First-principles data

Crystal	Case	Theory	Remark	BE(Hf 4f7/2) − BE(Hf 4f7/2, Hf bonded to 4 N in gaseous Hf(NMe2)4) [eV]
amorphous HfO₂ with 6.7 OH groups/nm²	Hf atom (bonded to 4 N, and to O of the surface) of intact adsorbed Hf(NMe2)4, coverage 0.84 per nm²	PBEsol ΔSCF on r²SCAN+rVV10 geometries	not checked against measurements; one small patch, and a learned potential made the glass; at best metastable, as a reacted form is lower; a bond of the surface opens; less sure for a transition metal in a compound	-0.17